compound	space group	system	method	remark	highest optical phonon frequency at Γ [cm^-1]
Sr3Ca3CoCu2Al3	Cm	at 2 GPa	PET-OMat-S (machine-learned potential)	without LO-TO splitting	318
W₂InScN₆	Pm	-3% biaxial strain in the (100) plane	r²SCAN	without LO-TO splitting	995